Q: What does AM05 give for Lu2Si2O7 (C2/m) (at 16 GPa)?
A: The orientationally averaged electronic relative permittivity ε_r,∞ is 3.368 and the mean long-wavelength refractive index is 1.835.
Measurements on Lu2Si2O7 (C2/m) find a refractive index of 1.74 (Ce-doped).

Q: What does HSE06+D3 give for YHBrI (P63mc) (at 3 GPa)?
A: The ΔV/V is -10.37 %.

Q: What does LDA+SOC give for CGeSi₂ (P6₃mc) (remark: doubtful: it includes the strain energy of another functional's geometry)?
A: The ΔE_f is 0.35 eV atom⁻¹.

Task: estimate the r2SCAN result for Na2AgCuSe2 (P-6m2).
Answer: V/N 21.3 Å^3/atom

Task: estimate the MACE-MPA-0 (machine-learned potential) result for Bi2O2Te (I4/mmm) (-0.8% biaxial strain in the (110) plane).
Answer: V/N 20.4 Å^3/atom

Q: What does r2SCAN give for CaMg3 (Fm-3m)?
A: The calculated bandgap energy is 0.00 eV.

Task: estimate the PBEsol0 result for ordered Ga₀.₄Al₀.₆P₀.₄Sb₀.₆ (R3m).
Answer: calculated bandgap energy 1.65 eV

Q: What does LDA+U give for N₂OTi₂ (Cmc2₁)?
A: The calculated bandgap energy is 2.13 eV.

Task: estimate the PET-MAD-S 1.6 (machine-learned potential) result for ZnGeAs2 (P-4m2).
Answer: ΔE (vs. I4̄2d phase) 17.42 meV/atom

Q: What does HSE06 give for CGePb₁₀ (P3m1)?
A: The calculated bandgap energy is 0.00 eV.

Q: What does MACE-MPA-0 (machine-learned potential) give for LaPtZn2 (R3m)?
A: The V/N is 21.5 Å^3/atom.

Q: What does PBEsol give for 2H delafossite AlCuO₂?
A: The mean κ_lat (T = 300 K) is 61.04 W/mK, the κ_L perpendicular to c at 300 K is 54.24 W/mK, the c-axis κ_lat at 300 K is 74.66 W/mK and the direction-averaged lattice contribution to the thermal conductivity at 300 K with every element isotopically pure is 61.88 W/mK.
Experiment gives AlCuO2 (delafossite, R-3m) a thermal conductivity of 3.5 W/(m K) (298 K, bulk material) and a thermal conductivity of 3.5 W/(m K) (298 K).